With GGA-PBEsol, we obtain for Ti$_{2}$NbMo$_{3}$ in C2/m, monoclinic a calculated bandgap energy of 0.00 eV.